DFT results

ZrMo2O8 in C2/c, -0.75% uniaxial strain along [001]
functional: DFT (r2SCAN)
calculated Eg: 3.32 eV

CdZn2WAs4 in I-42m
functional: DFT-PBEsol
incompressibility: 66 GPa